Calculated properties

| crystal | system | functional | remark | isotropic ¹¹⁵In hyperfine coupling [MHz] | principal ¹¹⁵In hyperfine value (smallest in size) [MHz] | principal ¹¹⁵In hyperfine value (middle in size) [MHz] | principal ¹¹⁵In hyperfine value (largest in size) [MHz] |
|---|---|---|---|---|---|---|---|
| amorphous In-Ga-Zn oxide (In:Ga:Zn = 1:3:6) | In atom (neighbours O at 2.14, 2.17, 2.17, 2.17, 2.23 and 2.27 Å; nearest metal Zn at 3.01 Å; 7.01 Å from the defect) at an O vacancy (charge +1; the missing O was bonded to 1 In, 1 Ga and 1 Zn; nearest metals In at 2.1 Å, Ga at 2.2 Å, Zn at 2.4 Å, Zn at 3.2 Å and Ga at 3.2 Å) | LAK on r2SCAN geometries | not checked against measurements; a learned potential made the glass; it may ionize in a larger cell; the isotropic part lacks core polarization; this form is never the stable one in HSE06 | 56.4 | 55.8 | 56.0 | 57.5 |
| amorphous ternary oxide containing indium and zinc in a mole ratio of 1 to 2 | In atom (neighbours O at 2.18, 2.21, 2.24 and 2.36 Å; H at 2.04 Å; nearest metal Zn at 2.98 Å; 2.04 Å from the defect) with the most spin in its sphere at an O vacancy holding one H (charge 0; as H on metal; the missing O was bonded to 1 In and 2 Zn; nearest metals Zn at 1.8 Å, Zn at 2.0 Å, In at 2.1 Å, In at 3.2 Å and Zn at 3.3 Å) | r²SCAN | not checked against measurements; a learned potential made the glass; it may ionize in a larger cell; this method's Ga and In couplings were 30 to 70% too small in two measured radicals; the isotropic part lacks core polarization; this form is never the stable one in HSE06 | 2305 | 2259 | 2265 | 2392 |
| amorphous InGaZnO4 of low density (4.75 g/cm³) | In atom (neighbours O at 2.10, 2.13, 2.23 and 2.33 Å; nearest metal Ga at 2.91 Å; 1.97 Å from the defect) with the most spin in its sphere at an O vacancy (charge +1; the missing O was bonded to 2 In and 1 Ga; nearest metals Ga at 1.9 Å, In at 2.0 Å, In at 2.5 Å, Ga at 3.3 Å and In at 3.7 Å) | r²SCAN | not checked against measurements; a learned potential made the glass; this method's Ga and In couplings were 30 to 70% too small in two measured radicals; the isotropic part lacks core polarization; this form is never the stable one in HSE06 | 2467 | 2398 | 2404 | 2600 |
| amorphous ternary oxide containing indium and zinc in a mole ratio of 5 to 1 | In atom (neighbours O at 2.02, 2.11, 2.20 and 2.22 Å; nearest metal Zn at 2.77 Å; 1.6 Å from the defect) with the most spin in its sphere at an O vacancy (charge +1; the missing O was bonded to 2 In and 1 Zn; nearest metals In at 1.6 Å, Zn at 2.1 Å, In at 2.5 Å, In at 2.6 Å and Zn at 2.7 Å) | HSE06 on r2SCAN geometries | not checked against measurements; a learned potential made the glass; it may ionize in a larger cell; this method's Ga and In couplings were 30 to 70% too small in two measured radicals; the isotropic part lacks core polarization; this form is never the stable one in HSE06 | 1954 | 1888 | 1895 | 2080 |
| amorphous InGaZnO_x (In/Ga/Zn molar ratio 2/1/1) | In atom (neighbours O at 2.11, 2.13, 2.14, 2.21 and 2.27 Å; nearest metal Ga at 3.29 Å; 4.88 Å from the defect) at an O vacancy (charge +1; the missing O was bonded to 4 In; nearest metals In at 1.9 Å, In at 2.3 Å, In at 2.5 Å, In at 2.7 Å and In at 3.6 Å) | LAK on r2SCAN geometries | not checked against measurements; a learned potential made the glass; the isotropic part lacks core polarization; this form is never the stable one in HSE06 | 58.6 | 56.7 | 56.9 | 62.0 |
| amorphous In-Ga-Zn oxide (In:Ga:Zn = 1:2:1) | In atom (neighbours O at 2.12, 2.15, 2.21, 2.22, 2.27 and 2.27 Å; nearest metal Ga at 2.99 Å; 4.83 Å from the defect) at an O vacancy (charge +1; the missing O was bonded to 2 Ga and 1 Zn; nearest metals Ga at 1.6 Å, Zn at 2.6 Å, Ga at 2.7 Å, Ga at 2.9 Å and Ga at 3.1 Å) | r²SCAN | not checked against measurements; a learned potential made the glass; this method's Ga and In couplings were 30 to 70% too small in two measured radicals; the isotropic part lacks core polarization; this form is never the stable one in HSE06 | 77.5 | 75.3 | 75.7 | 81.3 |
| amorphous In-Ga-Zn oxide (In:Ga:Zn = 1:3:2) | In atom (neighbours O at 2.08, 2.08, 2.14, 2.31 and 2.31 Å; nearest metal Zn at 3.17 Å; 4.2 Å from the defect) at an O vacancy (charge +1; the missing O was bonded to 2 In and 2 Zn; nearest metals In at 1.9 Å, In at 2.3 Å, Zn at 2.3 Å, Zn at 2.4 Å and Zn at 3.4 Å) | LAK on r2SCAN geometries | not checked against measurements; a learned potential made the glass; the isotropic part lacks core polarization; this form is never the stable one in HSE06 | 369 | 364 | 364 | 379 |
| amorphous ternary oxide containing indium and gallium in a mole ratio of 3 to 1 | In atom (neighbours O at 2.01, 2.05, 2.10 and 2.18 Å; nearest metal In at 3.25 Å; 2.27 Å from the defect) at an O vacancy (charge +1; the missing O was bonded to 4 In; nearest metals In at 2.2 Å, In at 2.3 Å, In at 2.3 Å, In at 2.4 Å and In at 3.6 Å) | HSE06 on r2SCAN geometries | not checked against measurements; a learned potential made the glass; it may ionize in a larger cell; this method's Ga and In couplings were 30 to 70% too small in two measured radicals; the isotropic part lacks core polarization; this form is never the stable one in HSE06 | 454 | 432 | 435 | 496 |
| amorphous InGaZnO_x (In/Ga/Zn molar ratio 4/1/1) | In atom (neighbours O at 2.04, 2.07, 2.10, 2.23 and 2.30 Å; nearest metal Ga at 3.26 Å; 2.69 Å from the defect) at interstitial H (charge 0; as H on metal; nearest metals In at 2.2 Å, In at 2.6 Å, Ga at 2.6 Å, In at 2.7 Å and In at 3.0 Å) | r²SCAN | a learned potential made the glass; the structure isn't a minimum in HSE06; this method's Ga and In couplings were 30 to 70% too small in two measured radicals; the isotropic part lacks core polarization; this form is never the stable one in HSE06 | -62.0 | -60.3 | -61.5 | -64.1 |
| amorphous In-Ga oxide (In:Ga = 1:1) | In atom (neighbours O at 2.03, 2.07 and 2.08 Å; nearest metal Ga at 2.93 Å; 1.49 Å from the defect) with the most spin in its sphere at an O vacancy (charge +1; the missing O was bonded to 1 In and 2 Ga; nearest metals In at 1.5 Å, Ga at 1.8 Å, Ga at 3.5 Å, Ga at 3.5 Å and In at 3.5 Å) | r²SCAN | not checked against measurements; a learned potential made the glass; this method's Ga and In couplings were 30 to 70% too small in two measured radicals; the isotropic part lacks core polarization; this form is never the stable one in HSE06 | 2316 | 2216 | 2223 | 2509 |
| amorphous ternary oxide containing indium and zinc in a mole ratio of 1 to 1 | In atom (neighbours O at 2.14, 2.17, 2.19, 2.21, 2.22 and 2.35 Å; nearest metal Zn at 2.91 Å; 4.28 Å from the defect) at interstitial H (charge 0; as H on metal; nearest metals Zn at 1.7 Å, In at 2.1 Å, In at 2.4 Å, In at 3.0 Å and In at 3.3 Å) | HSE06 on r2SCAN geometries | a learned potential made the glass; the structure isn't a minimum in HSE06; this method's Ga and In couplings were 30 to 70% too small in two measured radicals; the isotropic part lacks core polarization; this form is never the stable one in HSE06 | -51.3 | -47.5 | -53.2 | -53.4 |
| amorphous InGaZnO_x (In/Ga/Zn molar ratio 3/1/1) | In atom (neighbours O at 2.11, 2.13, 2.14, 2.17 and 2.30 Å; nearest metal In at 3.19 Å; 4.36 Å from the defect) at an O vacancy (charge +1; the missing O was bonded to 2 In and 1 Ga; nearest metals In at 1.7 Å, Ga at 2.0 Å, In at 2.3 Å, In at 3.0 Å and In at 3.4 Å) | LAK on r2SCAN geometries | not checked against measurements; a learned potential made the glass; it may ionize in a larger cell; the isotropic part lacks core polarization; this form is never the stable one in HSE06 | 87.0 | 84.0 | 85.0 | 91.0 |